1. Mg2Cd2Te3Se [C2]: r²SCAN crystallographic density Dx 4.68 g cm⁻³, energy above the convex hull of competing phases 38 meV/atom, atomisation energy per atom 2.74 eV per atom
2. Ba15FeP48 [P1]: r2SCANh crystallographic density Dx 3.72 g cm⁻³, energy above the convex hull of competing phases 49 meV/atom
3. Ba2HfO4 [I4/mmm]: r2SCAN+rVV10 crystallographic density Dx 7.42 g cm⁻³, energy above the convex hull of competing phases -9 meV/atom, atomisation energy per atom 6.71 eV per atom
4. In5As3S3 [Cm]: r²SCAN crystallographic density Dx 4.81 g cm⁻³, energy above the convex hull of competing phases 29 meV/atom, atomisation energy per atom 3.20 eV per atom
5. CoRu6Al [P4/mmm]: r²SCAN crystallographic density Dx 10.80 g cm⁻³, energy above the convex hull of competing phases 219 meV/atom, atomisation energy per atom 5.72 eV per atom, DOS at EF 1.04 per eV per atom
6. MnMoSeO6 [P2_12_12]: r2SCAN+U+rVV10 crystallographic density Dx 4.74 g cm⁻³, energy above the convex hull of competing phases 57 meV/atom
7. KGdPdO3 [C2/m]: r²SCAN crystallographic density Dx 6.44 g cm⁻³, energy above the convex hull of competing phases 7 meV/atom, atomisation energy per atom 5.07 eV per atom
8. Y4AgSe3 [Cmmm]: r²SCAN crystallographic density Dx 5.91 g cm⁻³, energy above the convex hull of competing phases 31 meV/atom, atomisation energy per atom 4.93 eV per atom, DOS at EF 0.64 per eV per atom